Computed values

- trigonal ordered Na0.5Li0.5NbO2 (space group P-3m1, trigonal), temp. 300 K: r2SCAN lattice thermal conductivity along the a axis within a single 100 nm grain 20 W m-1 K-1, grain-interior phonon thermal conductivity parallel to b at 100 nm grain size 20 W m-1 K-1, c-axis lattice thermal conductivity of a single 100 nm grain 3.0 W m-1 K-1
- Mg2SnSiAs4 (space group I-4), at 300 K: r2SCAN+rVV10 lattice thermal conductivity along the a axis within a single 100 nm grain 5.2 W m-1 K-1, grain-interior phonon thermal conductivity parallel to b at 100 nm grain size 5.2 W m-1 K-1, c-axis lattice thermal conductivity of a single 100 nm grain 4.9 W m-1 K-1
- hexagonal lanthanum orthophosphate, temp. 600 K: r2SCAN lattice thermal conductivity along the a axis within a single 100 nm grain 1.6 W m-1 K-1, grain-interior phonon thermal conductivity parallel to b at 100 nm grain size 1.6 W m-1 K-1, c-axis lattice thermal conductivity of a single 100 nm grain 2.5 W m-1 K-1
- triclinic Ce1 Hf7 O16 (space group P-1, triclinic), temp. 600 K: r2SCAN lattice thermal conductivity along the a axis within a single 100 nm grain 2.8 W m-1 K-1, grain-interior phonon thermal conductivity parallel to b at 100 nm grain size 2.7 W m-1 K-1, c-axis lattice thermal conductivity of a single 100 nm grain 2.5 W m-1 K-1
- monoclinic Ag1 Ba1 N1 (space group C2/m, monoclinic), temp. 300 K: r2SCAN+rVV10 (remark: metallic, and in good metals electrons carry most of the heat; the lattice part leaves out scattering by electrons, so may be too high) lattice thermal conductivity along the a axis within a single 100 nm grain 1.3 W m-1 K-1, grain-interior phonon thermal conductivity parallel to b at 100 nm grain size 0.90 W m-1 K-1, c-axis lattice thermal conductivity of a single 100 nm grain 0.68 W m-1 K-1
- tetragonal Au2 Ba1 O8 Sr4 (space group I4/mmm, tetragonal), temp. 300 K: r2SCAN lattice thermal conductivity along the a axis within a single 100 nm grain 2.7 W m-1 K-1, grain-interior phonon thermal conductivity parallel to b at 100 nm grain size 2.7 W m-1 K-1, c-axis lattice thermal conductivity of a single 100 nm grain 3.6 W m-1 K-1
- orthorhombic Cd1 Cu2 Ge1 S2 Se2 (space group Fmm2, orthorhombic), temp. 300 K: r2SCAN lattice thermal conductivity along the a axis within a single 100 nm grain 2.0 W m-1 K-1, grain-interior phonon thermal conductivity parallel to b at 100 nm grain size 2.0 W m-1 K-1, c-axis lattice thermal conductivity of a single 100 nm grain 1.4 W m-1 K-1
- triclinic F5 Mg1 Mn1 (space group P-1, triclinic), temp. 300 K: r2SCAN+U lattice thermal conductivity along the a axis within a single 100 nm grain 3.3 W m-1 K-1, grain-interior phonon thermal conductivity parallel to b at 100 nm grain size 3.4 W m-1 K-1, c-axis lattice thermal conductivity of a single 100 nm grain 2.5 W m-1 K-1
- tetragonal Se4 Si1 Zn2 (space group I-42m, tetragonal), temp. 600 K: r2SCAN lattice thermal conductivity along the a axis within a single 100 nm grain 1.9 W m-1 K-1, grain-interior phonon thermal conductivity parallel to b at 100 nm grain size 1.9 W m-1 K-1, c-axis lattice thermal conductivity of a single 100 nm grain 3.0 W m-1 K-1
- monoclinic Mg2 O3 Zn1 (space group Cc, monoclinic), temp. 600 K: r2SCAN lattice thermal conductivity along the a axis within a single 100 nm grain 8.6 W m-1 K-1, grain-interior phonon thermal conductivity parallel to b at 100 nm grain size 7.3 W m-1 K-1, c-axis lattice thermal conductivity of a single 100 nm grain 9.3 W m-1 K-1
- Sr2SmNbO6 (space group P21/c), at 300 K: r2SCAN lattice thermal conductivity along the a axis within a single 100 nm grain 1.9 W m-1 K-1, grain-interior phonon thermal conductivity parallel to b at 100 nm grain size 1.9 W m-1 K-1, c-axis lattice thermal conductivity of a single 100 nm grain 1.8 W m-1 K-1
- rhombohedral Mg1 O3 Pd1 (space group R3c, rhombohedral), temp. 300 K: r2SCAN lattice thermal conductivity along the a axis within a single 100 nm grain 16 W m-1 K-1, grain-interior phonon thermal conductivity parallel to b at 100 nm grain size 16 W m-1 K-1, c-axis lattice thermal conductivity of a single 100 nm grain 19 W m-1 K-1
- tetragonal Bi1 N1 Sr4 Te1 (space group I4mm, tetragonal), temp. 600 K: r2SCAN+rVV10 lattice thermal conductivity along the a axis within a single 100 nm grain 0.99 W m-1 K-1, grain-interior phonon thermal conductivity parallel to b at 100 nm grain size 0.99 W m-1 K-1, c-axis lattice thermal conductivity of a single 100 nm grain 0.43 W m-1 K-1
- CrGeS3 (space group P21/m), at 600 K: r2SCAN+rVV10 lattice thermal conductivity along the a axis within a single 100 nm grain 3.2 W m-1 K-1, grain-interior phonon thermal conductivity parallel to b at 100 nm grain size 5.2 W m-1 K-1, c-axis lattice thermal conductivity of a single 100 nm grain 0.41 W m-1 K-1
- triclinic scandium thiophosphate (ScPS4) (space group P-1, triclinic), temp. 600 K: r2SCAN+rVV10 lattice thermal conductivity along the a axis within a single 100 nm grain 2.3 W m-1 K-1, grain-interior phonon thermal conductivity parallel to b at 100 nm grain size 1.5 W m-1 K-1, c-axis lattice thermal conductivity of a single 100 nm grain 0.49 W m-1 K-1
- MgP4 (space group P21/c), at 300 K: r2SCAN lattice thermal conductivity along the a axis within a single 100 nm grain 4.0 W m-1 K-1, grain-interior phonon thermal conductivity parallel to b at 100 nm grain size 5.4 W m-1 K-1, c-axis lattice thermal conductivity of a single 100 nm grain 5.1 W m-1 K-1
- trigonal Ag1 F6 Ir1 Mg1 (space group P-31c, trigonal), temp. 300 K: r2SCAN lattice thermal conductivity along the a axis within a single 100 nm grain 2.0 W m-1 K-1, grain-interior phonon thermal conductivity parallel to b at 100 nm grain size 2.0 W m-1 K-1, c-axis lattice thermal conductivity of a single 100 nm grain 0.78 W m-1 K-1
- orthorhombic iron(III) titanate (Fe2TiO5) (space group Cmcm, orthorhombic), temp. 300 K: r2SCAN+U lattice thermal conductivity along the a axis within a single 100 nm grain 5.7 W m-1 K-1, grain-interior phonon thermal conductivity parallel to b at 100 nm grain size 4.5 W m-1 K-1, c-axis lattice thermal conductivity of a single 100 nm grain 6.0 W m-1 K-1
- melilite-type Ho2Be2SiO7, temp. 600 K: r2SCAN lattice thermal conductivity along the a axis within a single 100 nm grain 3.1 W m-1 K-1, grain-interior phonon thermal conductivity parallel to b at 100 nm grain size 3.1 W m-1 K-1, c-axis lattice thermal conductivity of a single 100 nm grain 2.3 W m-1 K-1
- Zn3BeTe4 (space group I-42m), at 600 K: r2SCAN+rVV10 lattice thermal conductivity along the a axis within a single 100 nm grain 3.4 W m-1 K-1, grain-interior phonon thermal conductivity parallel to b at 100 nm grain size 3.4 W m-1 K-1, c-axis lattice thermal conductivity of a single 100 nm grain 2.9 W m-1 K-1
- monoclinic magnesium metaniobate (MgNb2O6) (space group P2_1/c, monoclinic), temp. 300 K: r2SCAN lattice thermal conductivity along the a axis within a single 100 nm grain 4.7 W m-1 K-1, grain-interior phonon thermal conductivity parallel to b at 100 nm grain size 3.2 W m-1 K-1, c-axis lattice thermal conductivity of a single 100 nm grain 3.7 W m-1 K-1
- monoclinic K1 N2 Np1 (space group C2/m, monoclinic), temp. 300 K: r2SCAN lattice thermal conductivity along the a axis within a single 100 nm grain 10 W m-1 K-1, grain-interior phonon thermal conductivity parallel to b at 100 nm grain size 6.8 W m-1 K-1, c-axis lattice thermal conductivity of a single 100 nm grain 2.8 W m-1 K-1
- Y2ZnS4 (space group Pnma), at 300 K: r2SCAN lattice thermal conductivity along the a axis within a single 100 nm grain 1.9 W m-1 K-1, grain-interior phonon thermal conductivity parallel to b at 100 nm grain size 2.7 W m-1 K-1, c-axis lattice thermal conductivity of a single 100 nm grain 2.5 W m-1 K-1
- RbMgI3 (space group Pnma), at 300 K: r2SCAN+rVV10 lattice thermal conductivity along the a axis within a single 100 nm grain 0.47 W m-1 K-1, grain-interior phonon thermal conductivity parallel to b at 100 nm grain size 0.93 W m-1 K-1, c-axis lattice thermal conductivity of a single 100 nm grain 0.37 W m-1 K-1
- monoclinic O5 Te1 Zr1 (space group C2/c, monoclinic), temp. 300 K: r2SCAN lattice thermal conductivity along the a axis within a single 100 nm grain 13 W m-1 K-1, grain-interior phonon thermal conductivity parallel to b at 100 nm grain size 6.7 W m-1 K-1, c-axis lattice thermal conductivity of a single 100 nm grain 7.1 W m-1 K-1
- Tl2TiO3 (space group Pnma), at 300 K: r2SCAN lattice thermal conductivity along the a axis within a single 100 nm grain 0.64 W m-1 K-1, grain-interior phonon thermal conductivity parallel to b at 100 nm grain size 1.4 W m-1 K-1, c-axis lattice thermal conductivity of a single 100 nm grain 0.70 W m-1 K-1
- trigonal Mn2 Na14 O9 (space group P-3, trigonal), temp. 300 K: r2SCAN+U lattice thermal conductivity along the a axis within a single 100 nm grain 3.0 W m-1 K-1, grain-interior phonon thermal conductivity parallel to b at 100 nm grain size 3.0 W m-1 K-1, c-axis lattice thermal conductivity of a single 100 nm grain 2.9 W m-1 K-1
- Na2SrP4O12 (space group P4/nbm), at 300 K: r2SCAN lattice thermal conductivity along the a axis within a single 100 nm grain 1.7 W m-1 K-1, grain-interior phonon thermal conductivity parallel to b at 100 nm grain size 1.7 W m-1 K-1, c-axis lattice thermal conductivity of a single 100 nm grain 1.8 W m-1 K-1
- monoclinic Cu1 Ga1 S1 Te1 (space group Cc, monoclinic), temp. 300 K: r2SCAN lattice thermal conductivity along the a axis within a single 100 nm grain 3.3 W m-1 K-1, grain-interior phonon thermal conductivity parallel to b at 100 nm grain size 3.1 W m-1 K-1, c-axis lattice thermal conductivity of a single 100 nm grain 3.6 W m-1 K-1
- NbP2S8 (space group P-4n2), at 300 K: r2SCAN lattice thermal conductivity along the a axis within a single 100 nm grain 1.5 W m-1 K-1, grain-interior phonon thermal conductivity parallel to b at 100 nm grain size 1.5 W m-1 K-1, c-axis lattice thermal conductivity of a single 100 nm grain 0.56 W m-1 K-1
- rhombohedral K1 Nd1 S2 (space group R-3m, rhombohedral), temp. 300 K: r2SCAN+rVV10 lattice thermal conductivity along the a axis within a single 100 nm grain 4.0 W m-1 K-1, grain-interior phonon thermal conductivity parallel to b at 100 nm grain size 4.0 W m-1 K-1, c-axis lattice thermal conductivity of a single 100 nm grain 1.5 W m-1 K-1
- orthorhombic Ba1 In1 P1 (space group Pnma, orthorhombic), temp. 600 K: r2SCAN+rVV10 lattice thermal conductivity along the a axis within a single 100 nm grain 1.0 W m-1 K-1, grain-interior phonon thermal conductivity parallel to b at 100 nm grain size 1.5 W m-1 K-1, c-axis lattice thermal conductivity of a single 100 nm grain 1.1 W m-1 K-1